1. dissociative electron capture by gaseous ZrFCl2 to give ZrFCl⁻ and atomic chlorine: ωB97M-V//ωB97X-D3(BJ) (remark: not checked against measurements; a ground state's spin is unsure) thermochemical threshold energy at 0 K 4.01 eV